As measured, MoCuO4 (α, P-1) has a bulk modulus of 62 GPa (third-order Birch-Murnaghan fit, B' = 5.1, high-pressure powder XRD). Calculations on MoCuO4 (space group P-1, no. 2) with DFT-r2SCAN yield an incompressibility of 80 GPa.
Calculations on Zn9Zr2Y (space group R-3m, no. 166) with DFT-r2SCAN yield an incompressibility of 103 GPa.
With DFT-r2SCAN, we obtain for AlCu5 (space group Cmmm, no. 65) an incompressibility of 155 GPa.
Calculations on Ni3Pt2Ga2 (space group C2/m) with DFT-r2SCAN yield an incompressibility of 192 GPa.
Calculations on Mo2Ir3Zn (space group P4/mmm) with DFT-r2SCAN yield an incompressibility of 284 GPa.
Calculations on Ba3B2S6 (space group C2/c, no. 15) with r²SCAN+rVV10 yield an incompressibility of 36 GPa.
Calculations on Al3RuHf (space group Pm-3m, no. 221) with DFT-r2SCAN yield an incompressibility of 151 GPa.
Calculations on scheelite-type Mo2LaNaO8 (space group I-4, no. 82) with DFT-r2SCAN yield an incompressibility of 71 GPa.